Calculated properties

Crystal & Symmetry & Functional & Density [g/cm³] & Energy above competing phases [meV/atom] & Cohesive energy [eV/atom] \\
\hline
NiO$_{48}$W$_{7}$Y$_{16}$ & P1 & r²SCAN & 6.31 & 45 & 6.82 \\